DFT results

Crystal, Space group, Case, Functional, Remark, Result, experiment
Cs₄BiSb₃, P2₁, temperature: 300, r2SCAN, -, κ_L along c at 300 K (r2SCAN-BTE) 0.18 W/m-K, -
h-MgO, P63/mmc, -, "r2SCAN, Reuss's bound at 300 K", -, Reuss bulk modulus K_R at 300 K (r2SCAN) 131.0 GPa, "MgO (periclase, Fm-3m): bulk modulus 160.3 GPa"
2H-LiNbSe₂, -, -, G0W0 from r2SCAN, -, electron complexity factor (G0W0) 5.8; G0W0 electron effective mass along the lightest direction 0.46 m_e; largest principal electron effective mass (G₀W₀) 0.66 m_e; assured N_v*K* for electrons from one-shot GW 5.8; assured conduction-band density of states effective mass in the G0W0 approximation 1.87 m_e, -
rutile TiO2, P42/mnm, -, r2SCANh, -, calculated direct gap E_g^dir 3.10 eV; crystal density 4.29 g/cm^3; energy above the convex hull of competing phases 15 meV atom⁻¹, "smallest direct gap 3.2 eV (rutile), density 4260 kg/m³ (rutile, 298 K)"
InGaAs2, Pna21, -, HSE06, -, calculated direct gap E_g^dir 0.90 eV, "Ga0.5In0.5As (alloy, F-43m): band gap 0.72 eV (polycrystal, 300 K, direct, n = 5e16 to 2.5e18 cm-3, photoconductivity)"
Tc₅Si₃, Pbam, (0 1 0)-oriented surface, r2SCAN, -, electron work function 4.38 eV, -
beryllium phosphorus nitride, R-3, "temperature: 300, grain: 20, mass of: Be, mass: 31.0", "Boltzmann equation in r2SCAN, with Be's mass set to 31", -, "directionally averaged κ_L at 300 K from the r2SCAN phonon BTE with one element's mass altered 67.80 W/m-K; r2SCAN Boltzmann-transport lattice thermal conductivity κ_l along the best-conducting direction at 300 K after mass substitution on one element 90.61 W/m-K; lattice thermal conductivity along the least conductive direction at 300 K (BTE, r2SCAN, one element's atomic mass modified) 56.39 W/m-K; κ_lat anisotropy ratio (max/min) at 300 K from the r2SCAN phonon BTE with mass substitution on a single element 1.61; isotopically pure average lattice thermal conductivity at 300 K (r2SCAN, BTE, one element's mass changed) 67.83 W/m-K; average frequency-normalised phonon broadening at 300 K from Boltzmann transport in r2SCAN with a modified mass for one element 0.40 %", -
rhodium vanadate, C2/m, -, r2SCAN+U with independent particles and r2SCAN+U's gap, -, difference in optical absorption threshold between polarizations 0.28 eV; independent-particle electronic dielectric constant 8.26; linear absorption coefficient at a wavelength of 589 nm 10.58 per μm; photovoltaic efficiency limit for an absorber thickness of 50 nm 15.9 %, -
TiSi₃C₄, P3m1, (10-12)-oriented surface, r2SCAN, may be polar, specific surface energy 2.85 J m-2, -
In₆Ga₂SeS₇, Pm, -, r2SCAN, -, r2SCAN electronic dielectric constant 8.34, -
NaVMo2Se6, P63/mcm, -, HSE06, -, calculated band gap 1.41 eV, -
CuHgTeBr, Pmma, -, "r2SCAN with independent particles and HSE06's gap, at long wavelengths", -, long-wavelength birefringence in the independent-particle approximation 0.352; independent-particle refractive index in the long-wavelength limit 2.60, -